Simulation summary

r2SCAN+rVV10 run on film of P4_2/mnm IrO2 (101) on P2_1/c ZrO2 (110) finished: shortest distance across the interface = 2.01 angstrom, interfacial dipole shift = 1.11 eV
r2SCAN+rVV10 run on Cmcm HfGe2(010) on Fm-3m SrO(100) finished: shortest distance across the interface = 2.21 angstrom, interfacial dipole shift = 3.31 eV
r2SCAN+rVV10 run on Pm-3m SrTl(100) on Fm-3m NaF(100) finished: shortest distance across the interface = 2.79 angstrom, interfacial dipole shift = 0.570 eV
r2SCAN+rVV10 run on film of P3_121 AlAsO4 (0001) on P3_121 GaPO4 (0001), lattice match 2 finished: shortest distance across the interface = 1.75 angstrom
r2SCAN+rVV10 run on film of P6_3/mmc Ti2AlC (0001) on Fd-3m C (111), lattice match 3 finished: shortest distance across the interface = 2.08 angstrom
r2SCAN+rVV10 run on film of I4/m Nb5Se4 (110) on Fm-3m NaCl (100) finished: shortest distance across the interface = 2.98 angstrom, interfacial dipole shift = 0.586 eV
r2SCAN+rVV10 run on film of Fd-3m MgCu2 (110) on Pnma SrGd2O4 (001) finished: shortest distance across the interface = 1.89 angstrom, interfacial dipole shift = 1.16 eV
r2SCAN+rVV10 run on Fm-3m Al(110) on P-4m2 Ga2AsP(100) [zincblende (110)] finished: shortest distance across the interface = 2.39 angstrom, interfacial dipole shift = -0.742 eV